Computed values

CrO₆SbTi [#102] (temperature: 300, grain: 50) was studied in Boltzmann equation in PET-OMat, on a structure that the potential relaxed and DFT didn't, where its phonon ⟨Γ/ω⟩ at 300 K (MLIP, BTE) equals 1.27 %, its proportion of lattice thermal conductivity due to interband phonon tunnelling at 300 K (Boltzmann transport, machine-learned interatomic potential) equals 3.13 %, its fractional four-phonon scattering rate Γ_4/Γ_tot of heat-carrying phonons at 300 K from the Boltzmann transport equation (BTE) using an ML interatomic potential equals 3.6 % and its phonon mean-free-path at a normalised accumulated thermal conductivity of 0.5 at 300 K (Peierls–Boltzmann equation, ML interatomic potential) equals 64.1 nm.

Within Boltzmann equation in PET-OMat, on a structure that the potential relaxed and DFT didn't, MgMn₂O₈P₂ [#2] (temperature: 300) is found to have a phonon ⟨Γ/ω⟩ at 300 K (MLIP, BTE) of 2.94 %, a proportion of lattice thermal conductivity due to interband phonon tunnelling at 300 K (Boltzmann transport, machine-learned interatomic potential) of 9.13 %, a fractional four-phonon scattering rate Γ_4/Γ_tot of heat-carrying phonons at 300 K from the Boltzmann transport equation (BTE) using an ML interatomic potential of 7.7 % and a phonon mean-free-path at a normalised accumulated thermal conductivity of 0.5 at 300 K (Peierls–Boltzmann equation, ML interatomic potential) of 15.2 nm.

Within Boltzmann equation in PET-OMat, on a structure that the potential relaxed and DFT didn't, Co₃F₁₂Na₅ [#2] (temperature: 300) is found to have a phonon ⟨Γ/ω⟩ at 300 K (MLIP, BTE) of 7.49 %, a proportion of lattice thermal conductivity due to interband phonon tunnelling at 300 K (Boltzmann transport, machine-learned interatomic potential) of 47.43 %, a fractional four-phonon scattering rate Γ_4/Γ_tot of heat-carrying phonons at 300 K from the Boltzmann transport equation (BTE) using an ML interatomic potential of 18.7 % and a phonon mean-free-path at a normalised accumulated thermal conductivity of 0.5 at 300 K (Peierls–Boltzmann equation, ML interatomic potential) of 4.0 nm.

Within Boltzmann equation in PET-MAD, on a structure that the potential relaxed and DFT didn't, Cd₃O₄Sr [#65] (temperature: 300) is found to have a phonon ⟨Γ/ω⟩ at 300 K (MLIP, BTE) of 8.81 %.

Within Boltzmann equation in PET-OMat, on a structure that the potential relaxed and DFT didn't, O₄TiV₂ [#12] (temperature: 300) is found to have a phonon ⟨Γ/ω⟩ at 300 K (MLIP, BTE) of 2.45 %, a proportion of lattice thermal conductivity due to interband phonon tunnelling at 300 K (Boltzmann transport, machine-learned interatomic potential) of 3.22 %, a fractional four-phonon scattering rate Γ_4/Γ_tot of heat-carrying phonons at 300 K from the Boltzmann transport equation (BTE) using an ML interatomic potential of 8.5 % and a phonon mean-free-path at a normalised accumulated thermal conductivity of 0.5 at 300 K (Peierls–Boltzmann equation, ML interatomic potential) of 22.3 nm.

AgHg2GaTe4 [I-42m] (temperature: 300) was studied in Boltzmann equation in PET-MAD, on a structure that the potential relaxed and DFT didn't, where its phonon ⟨Γ/ω⟩ at 300 K (MLIP, BTE) equals 8.05 %.

Within Boltzmann equation in PET-OMat, on a structure that the potential relaxed and DFT didn't, Cr₃Mn₂O₁₂ [#14] (temperature: 300) is found to have a phonon ⟨Γ/ω⟩ at 300 K (MLIP, BTE) of 6.80 %, a proportion of lattice thermal conductivity due to interband phonon tunnelling at 300 K (Boltzmann transport, machine-learned interatomic potential) of 64.00 %, a fractional four-phonon scattering rate Γ_4/Γ_tot of heat-carrying phonons at 300 K from the Boltzmann transport equation (BTE) using an ML interatomic potential of 23.0 % and a phonon mean-free-path at a normalised accumulated thermal conductivity of 0.5 at 300 K (Peierls–Boltzmann equation, ML interatomic potential) of 3.9 nm.

Within Boltzmann equation in PET-MAD, on a structure that the potential relaxed and DFT didn't, Sc3AsTe3 [I4132] (temperature: 300, grain: 20) is found to have a phonon ⟨Γ/ω⟩ at 300 K (MLIP, BTE) of 1.24 %, a proportion of lattice thermal conductivity due to interband phonon tunnelling at 300 K (Boltzmann transport, machine-learned interatomic potential) of 7.50 %, a fractional four-phonon scattering rate Γ_4/Γ_tot of heat-carrying phonons at 300 K from the Boltzmann transport equation (BTE) using an ML interatomic potential of 4.1 % and a phonon mean-free-path at a normalised accumulated thermal conductivity of 0.5 at 300 K (Peierls–Boltzmann equation, ML interatomic potential) of 85.4 nm.

V2Si2O7 [P-1] (temperature: 300) was studied in Boltzmann equation in PET-OMat, on a structure that the potential relaxed and DFT didn't, where its phonon ⟨Γ/ω⟩ at 300 K (MLIP, BTE) equals 2.08 %, its proportion of lattice thermal conductivity due to interband phonon tunnelling at 300 K (Boltzmann transport, machine-learned interatomic potential) equals 5.19 %, its fractional four-phonon scattering rate Γ_4/Γ_tot of heat-carrying phonons at 300 K from the Boltzmann transport equation (BTE) using an ML interatomic potential equals 7.4 % and its phonon mean-free-path at a normalised accumulated thermal conductivity of 0.5 at 300 K (Peierls–Boltzmann equation, ML interatomic potential) equals 31.2 nm.

GeSeSn₄Te₄ [#160] (temperature: 300) was studied in Boltzmann equation in PET-MAD, on a structure that the potential relaxed and DFT didn't, where its phonon ⟨Γ/ω⟩ at 300 K (MLIP, BTE) equals 8.90 %.

Mn₂O₆Ti [#162] (temperature: 300) was studied in Boltzmann equation in PET-OMat, on a structure that the potential relaxed and DFT didn't, where its phonon ⟨Γ/ω⟩ at 300 K (MLIP, BTE) equals 1.60 %, its proportion of lattice thermal conductivity due to interband phonon tunnelling at 300 K (Boltzmann transport, machine-learned interatomic potential) equals 5.00 %, its fractional four-phonon scattering rate Γ_4/Γ_tot of heat-carrying phonons at 300 K from the Boltzmann transport equation (BTE) using an ML interatomic potential equals 10.0 % and its phonon mean-free-path at a normalised accumulated thermal conductivity of 0.5 at 300 K (Peierls–Boltzmann equation, ML interatomic potential) equals 15.4 nm.

Within Boltzmann equation in PET-OMat, on a structure that the potential relaxed and DFT didn't, O₉Pb₂V₃ [#9] (temperature: 300) is found to have a phonon ⟨Γ/ω⟩ at 300 K (MLIP, BTE) of 14.89 %.